the gas-phase dissociative electron attachment e⁻ + CoCp → Co⁻ + Cp
functional: ωB97M-V//ωB97X-D3(BJ)
remark: not checked against measurements
0 K thermochemical limit for the reaction: 2.08 eV

gas-phase dissociative ionization e⁻ + HfF(NMe2)3 → HfF(NMe2)2 + NMe2⁺ + 2 e⁻
functional: ωB97M-V//ωB97X-D3(BJ)
remark: not checked against measurements; a ground state's spin is unsure; the ion is taken intact, though it has a lower isomer
0 K thermochemical limit for the reaction: 12.94 eV

gas-phase dissociative ionization e⁻ + InHMeCl → InHCl + CH3⁺ + 2 e⁻
functional: B2GP-PLYP-D3(BJ)//ωB97X-D3(BJ)
remark: not checked against measurements
0 K thermochemical limit for the reaction: 12.41 eV

gas-phase dissociative ionization e⁻ + ZnEt(OH) → Zn(OH)⁺ + C2H5 + 2 e⁻
functional: CCSD(T)//ωB97X-D3(BJ)
remark: not checked against measurements
0 K thermochemical limit for the reaction: 11.72 eV

the gas-phase dissociative electron attachment e⁻ + TMDSO → (CH3)2SiHOSiH(CH2)CH3 + H⁻, parent molecule: 1,1,3,3-tetramethyldisiloxane
functional: r2SCAN-D4//ωB97X-D3(BJ)
remark: not checked against measurements
0 K thermochemical limit for the reaction: 3.43 eV

gas-phase ion-pair formation e⁻ + SbEt3 → SbEt2⁻ + C2H5⁺ + e⁻
functional: r2SCAN-D4//ωB97X-D3(BJ)
remark: not checked against measurements
0 K thermochemical limit for the reaction: 9.49 eV

gas-phase dissociative ionization e⁻ + GeMe → Ge + CH3⁺ + 2 e⁻
functional: CCSD(T)//ωB97X-D3(BJ)
remark: not checked against measurements; an atom's spin-orbit lowering may be too small
0 K thermochemical limit for the reaction: 12.37 eV

dissociation of an isolated MnCl(CO)4 molecule into Mn(CO)4 and Cl⁻ upon capture of a free electron
functional: B2GP-PLYP-D3(BJ)//ωB97X-D3(BJ)
remark: not checked against measurements; a ground state's spin is unsure; spin-contaminated
0 K thermochemical limit for the reaction: 0.43 eV

the gas-phase ion-pair formation e⁻ + LaCl3(OH2) → LaCl3⁻ + H2O⁺ + e⁻
functional: PBE0-D3(BJ)//ωB97X-D3(BJ)
remark: not checked against measurements
0 K thermochemical limit for the reaction: 11.91 eV

dissociation of an isolated IF3 molecule into IF2 and F⁻ upon capture of a free electron
functional: PBE0-D3(BJ)//ωB97X-D3(BJ)
remark: not checked against measurements
0 K thermochemical limit for the reaction: -0.35 eV

the gas-phase dissociative electron attachment e⁻ + MoOS2 → MoS2⁻ + O
functional: B2GP-PLYP-D3(BJ)//ωB97X-D3(BJ)
remark: not checked against measurements
0 K thermochemical limit for the reaction: 3.88 eV

gas-phase dissociative ionization e⁻ + Ir(acac)(CO)2 → Ir(CO)2 + acac⁺ (rearranged) + 2 e⁻, acac: acetylacetonato
functional: r2SCAN-D4//ωB97X-D3(BJ)
remark: not checked against measurements
0 K thermochemical limit for the reaction: 13.12 eV

gas-phase dissociative ionization e⁻ + SiMe2(vinyl) → SiMe2⁺ + C2H3 + 2 e⁻
functional: PBE0-D3(BJ)//ωB97X-D3(BJ)
remark: not checked against measurements
0 K thermochemical limit for the reaction: 10.82 eV

F atom elimination from FeOF upon gas-phase electron capture to leave the FeO⁻ anion
functional: PBE0-D3(BJ)//ωB97X-D3(BJ)
remark: not checked against measurements; a ground state's spin is unsure
0 K thermochemical limit for the reaction: 3.51 eV

reaction SiOF(g) + e⁻ → SiF⁺(g) + O(g) + 2e⁻
functional: B2GP-PLYP-D3(BJ)//ωB97X-D3(BJ)
remark: not checked against measurements
0 K thermochemical limit for the reaction: 12.98 eV

gas-phase ion-pair formation e⁻ + ZrCpH2 → ZrH2⁺ + Cp⁻ + e⁻
functional: PBE0-D3(BJ)//ωB97X-D3(BJ)
remark: not checked against measurements
0 K thermochemical limit for the reaction: 9.89 eV

the gas-phase ion-pair formation e⁻ + SiH3(NSi2H6) → SiH2(NSi2H6)⁺ + H⁻ + e⁻
functional: PBE0-D3(BJ)//ωB97X-D3(BJ)
remark: not checked against measurements
0 K thermochemical limit for the reaction: 9.79 eV

gas-phase reaction e + RuCl(CO) → Ru(CO) + Cl⁺ + 2e
functional: CCSD(T)//ωB97X-D3(BJ)
remark: not checked against measurements; a ground state's spin is unsure
0 K thermochemical limit for the reaction: 16.53 eV

gas-phase dissociative electron attachment e⁻ + InCl(NEtMe) → In(NEtMe)⁻ + Cl
functional: CCSD(T)//ωB97X-D3(BJ)
remark: not checked against measurements
0 K thermochemical limit for the reaction: 2.19 eV

the gas-phase dissociative ionization e⁻ + GaH2(OH2) → GaH(OH2) + H⁺ + 2 e⁻
functional: ωB97M-V//ωB97X-D3(BJ)
remark: not checked against measurements
0 K thermochemical limit for the reaction: 15.19 eV

gas-phase ion-pair formation e⁻ + Al(vinyl) → Al⁺ + C2H3⁻ + e⁻
functional: r2SCAN-D4//ωB97X-D3(BJ)
remark: not checked against measurements
0 K thermochemical limit for the reaction: 8.86 eV

the gas-phase dissociative ionization e⁻ + BH(OH)2 → BH(OH) + OH⁺ + 2 e⁻
functional: CCSD(T)//ωB97X-D3(BJ)
remark: not checked against measurements
0 K thermochemical limit for the reaction: 19.28 eV

the gas-phase dissociative ionization e⁻ + TaMe4 → TaMe3⁺ + CH3 + 2 e⁻
functional: PBE0-D3(BJ)//ωB97X-D3(BJ)
remark: not checked against measurements; a structure keeps a stray imaginary mode
0 K thermochemical limit for the reaction: 9.12 eV

the gas-phase dissociative ionization e⁻ + SbH3 → SbH2 + H⁺ + 2 e⁻
functional: r2SCAN-D4//ωB97X-D3(BJ)
remark: not checked against measurements
0 K thermochemical limit for the reaction: 16.33 eV